{"compound": "ZnRhY", "space_group": "P-62m", "method": "r²SCAN", "a-axis lattice constant [Å]": 7.100, "unit cell dimension c [Å]": 3.865, "D_calc [g/cm3]": 7.594, "mean nearest-neighbour distance [Å]": 2.728, "shortest interatomic distance [Å]": 2.606}
{"compound": "Nb2Ta3N5", "space_group": "P-6m2", "method": "r²SCAN+SOC", "D(E) averaged from about 0.4 eV below to about 0.4 eV above EF [states/eV per atom]": 0.072}